First-principles data

Crystal  Symmetry  System  Method  Result
TiNbAl2  #123  superlattice, 3/3 stacking  PBEsol  elastic stiffness constant C11 275.0 GPa; elastic stiffness constant C12 55.56 GPa; elastic stiffness constant C13 93.58 GPa; elastic stiffness constant C33 208.1 GPa; elastic stiffness constant C44 117.8 GPa
Y4CdPdAg2  #123  superlattice, 1/1 stacking  PBEsol  density of states N(E) averaged over approximately EF ± 0.4 eV 0.742 states/eV per atom